DFT results

crystal; system; method; remark; quadrupole interaction constant C_Q of the ⁷¹Ga nucleus [MHz]
low-density amorphous structure of InGaZnO4 at 4.75 grams per cubic centimetre; "Ga atom (bonded to 4 O; 3.67 Å from the defect) at an O vacancy (charge 0; the missing O was bonded to 2 In and 1 Ga; nearest metals In at 1.5 Å, Ga at 1.9 Å, Zn at 3.0 Å, In at 3.1 Å and Ga at 3.4 Å)"; LAK on r²SCAN geometries; "such values missed their lab check; a learned potential made the glass; includes a lasting rearrangement of the glass"; -23.1